{"compound": "GaP", "system": "complex formed by a vacant P site and H in an interstitial position, charge state 0, C_2v symmetry", "method": "RPBE at r²SCAN's lattice", "remark": "the cell may be too small; may depend on the cell's size and k-points", "average distance between the defect H atom and 2 neighboring Ga atoms [Å]": 1.833}